Simulation summary

Within HSE06-D3(BJ), the band of the antisymmetric N-H stretch of weakly hydrogen-bonded NH2 bonded to Si (one mode per cell) at the reacting site after the step N-H* + SiMe3Cl → N-SiMe2Cl* + CH4 on β-Si3N4(0001) covered with NH2 (6.0 nm⁻²) and NH (6.0 nm⁻²) (1.5 nm² cell) (remark: the product may have lower forms) is found to have an average length of the bonds undergoing the stretching vibration of 1.010 Å.

The band of the symmetric C-H stretch of CH3 bonded to Si (2 modes per cell) at the reacting site after the step O-H* + SiMe3Cl → O-SiMe2Cl* + CH4 on a-SiO2 terminated by OH at an areal density of 4.1 nm⁻² (1.5 nm² cell) was studied in r²SCAN+rVV10 (remark: one small patch, and a learned potential made the glass; the product may have lower forms), where its average length of the bonds undergoing the stretching vibration equals 1.093 Å and its longitudinal Cartesian force constant between the bonded atoms equals 30.3 eV/Å².

Within rev-vdW-DF2, the band of the Ge-O stretch of OH bonded to Ge (2 modes per cell) at the reacting site before the step O-H* + Hf(NEtMe)4 → O-Hf(NEtMe)3* + HNEtMe on Ge(100)-(2×1), with one OH and one H on each dimer, and every OH on the same side of the row (1.3 nm² cell) is found to have an average length of the bonds undergoing the stretching vibration of 1.823 Å.

The band of the antisymmetric C-H stretch of CH3 bonded to N (the higher in wavenumber of 2 such; 2 modes per cell) at the reacting site after the step O-H* + SiMe2(NMe2)2 → O-SiMe2(NMe2)* + HNMe2 on hydroxylated monoclinic HfO2(-111) slab carrying 2.3 bridging and 2.3 terminal OH groups per square nanometer (1.3 nm² cell) was studied in rev-vdW-DF2 (remark: the product may have lower forms), where its average length of the bonds undergoing the stretching vibration equals 1.098 Å.

The band of the O-C stretch of CH3 bonded to O (mixed with the bend of OH bonded to two Al and Hf; one mode per cell) at the reacting site after the step O-H* + Hf(MeCp)2Me(OMe) → O-Hf(MeCp)2(OMe)* + CH4 on hydroxylated α-Al2O3(0001) surface with 15.3 bridging OH groups per nm² (1.4 nm² cell) was studied in DFT-PBEsol (remark: the product may have lower forms), where its average length of the bonds undergoing the stretching vibration equals 1.394 Å.

The band of the O-H stretch of OH bonded to Si (one mode per cell) at the reacting site before the step O-H* + SiMe3(NMe2) → O-SiMe3* + HNMe2 on Si(100)-(2×1), with one OH and one H on each dimer, and every OH on the same side of the row (1.2 nm² cell) was studied in rev-vdW-DF2, where its average length of the bonds undergoing the stretching vibration equals 0.974 Å.

Within r²SCAN+rVV10, the band of the symmetric Si-H stretch of SiH2 bonded to two Si (one mode per cell) at the reacting site after the step Si2H6(g) → Si2H5* + H* (at the two atoms of one dimer (bare Si and bare Si)) on clean Si0.25Ge0.75(001)-2×1 (2.5 nm² cell) (remark: the product may have lower forms) is found to have an average length of the bonds undergoing the stretching vibration of 1.489 Å and a longitudinal Cartesian force constant between the bonded atoms of 16.3 eV/Å².

The band of the O-H stretch of OH bonded to two In (one mode per cell) at the reacting site before the step O-H* + MoO2Cl2 → O-MoO2Cl* + HCl on hydroxylated (111) surface of bixbyite In2O3 with a bridging OH density of 3.4 nm⁻² (1.8 nm² cell) was studied in r²SCAN+rVV10, where its average length of the bonds undergoing the stretching vibration equals 0.962 Å and its longitudinal Cartesian force constant between the bonded atoms equals 50.1 eV/Å².

Within rev-vdW-DF2, the band of the C-H stretch of CH3 bonded to Ru and Si (the 2nd highest in wavenumber of 3 such; one mode per cell) at the reacting site before the step Cl* + SiMe3* → SiMe3Cl (earlier: SiMe3Cl dissociates at its bond to Cl) on bare Ru(0001) (1.0 nm² cell) is found to have an average length of the bonds undergoing the stretching vibration of 1.135 Å.

The band of the S-H stretch of SH2 bonded to Zn (the 6th highest in wavenumber of 6 such; one mode per cell) on zincblende ZnS(110) surface with one H2S adsorbed per surface Zn atom and 1/3 of the molecules dissociated to SH + H (1.2 nm² cell) was studied in rev-vdW-DF2, where its average length of the bonds undergoing the stretching vibration equals 1.404 Å.

The band of the antisymmetric N-H stretch of weakly hydrogen-bonded NH2 bonded to Ga (6 modes per cell) on GaN(10-10) fully covered with Ga–NH2 and N–H groups (one adsorbate per top-layer Ga or N) (1.0 nm² cell) was studied in rev-vdW-DF2, where its average length of the bonds undergoing the stretching vibration equals 1.026 Å.

The band of the symmetric Si-H stretch of SiH3 bonded to Si (one mode per cell) at the reacting site after the step SiH4(g) → SiH3* + H* (at the two atoms of one dimer (bare Si and bare Si)) on clean Si0.75Ge0.25(001)-2×1 (2.4 nm² cell) was studied in rev-vdW-DF2 (remark: the product may have lower forms), where its average length of the bonds undergoing the stretching vibration equals 1.499 Å.